Simulation summary

Formula & System & Method & Remark & Mean net atomic charge (Bader) before modification, surface Si that gains 1 added I neighbors [e] & Mean Bader charge of surface Si bonded to 1 added I, after modification [e] & Initial mean bond distance to back-bonded C neighbours, intact bonds, for surface Si that takes up 1 added I [Å] & Mean d(Si–C) of intact back bonds, post-modification, surface Si with 1 added I [Å] \\
\hline
4H-SiC(0001), with one H on each top Si atom, after replacing 1.0 H per nm² by I & 0.98 nm² cell & r²SCAN+rVV10 & on the hexagonally stacked one of this polytype's two terraces & 2.87 & 2.73 & 1.879 & 1.873 \\